DFT results

amorphous InGaZnO4 of low density (4.75 g/cm³), In atom (with a share of the trapped electrons; neighbours O at 2.17 and 2.26 Å; nearest metal Zn at 3.33 Å; 3.12 Å from the defect) at interstitial H (charge -1; as a hydroxyl; nearest metals Ga at 2.5 Å, Zn at 2.7 Å, In at 2.8 Å, In at 3.1 Å and In at 3.1 Å) by r2SCAN ΔSCF (remark: not checked against measurements; a learned potential made the glass; metals trap two of the electrons, and in HSE06 such forms are almost never as stable as charge +1; includes a lasting rearrangement of the glass; without the cell's charged background, about 0.2 eV higher per unit of positive charge) → XPS chemical shift ΔEb of the In 3d level relative to its mean in the defect-free film -0.70 eV